{"formula": "isolated Pt_ad on Cu(100) (biaxial tension, ε = 1.5%)", "xc": "RPBE", "remark": "the same calculation in r2SCAN+rVV10 missed its lab check on metal adatoms", "adsorption energy referenced to the isolated gas-phase atom (negative if bound) [eV]": -4.429}